DFT results

1. exchange reaction SiCl(CH$_3$)$_3$(g) + Si$_2$H$_6$(g) → SiHCl(CH$_3$)$_2$(g) + CH$_3$SiH$_2$SiH$_3$(g): PBE0-D3(BJ)//ωB97X-D3(BJ) (remark: not checked against measurements) activation enthalpy at 298 K (from separated reactants, singlet path) 259.3 kJ/mol
2. diamond cubic elemental silicon, point defect Ag$_\text{Si}$, charge 0, spin 1/2, about Cs symmetry, nucleus: Si with 4 Si at 2.34 to 2.36 Å, 6.73 Å from the atom with the most spin, mean of 3 alike: r²SCAN on HSE06 geometries (remark: not the lowest state that a search found; not HSE06's ground state; may be spin-contaminated; sensitive to the k-mesh) net spin on the atom (in its Voronoi cell) -0.028 electrons
3. neutral Sc atom interacting with a neutral Ba atom in vacuum, positive sign corresponds to δ+ on Ba, lowest electronic state obtained: scalar-relativistic r²SCAN dipole moment (0.25 Å apart) 1.18 D, dipole moment (0.3 Å apart) 1.82 D, dipole moment (0.35 Å apart) -0.49 D, dipole moment (0.4 Å apart) -1.89 D, dipole moment (0.45 Å apart) -1.28 D, dipole moment (0.5 Å apart) -0.81 D
4. gas-phase reaction Nb(OEt)5 + HF → NbF(OEt)4 + EtOH: PBE0-D3(BJ) (remark: not checked against measurements) reaction enthalpy at 298 K -41.4 kJ/mol, reaction entropy at 298 K and 1 bar 44 J/(mol K)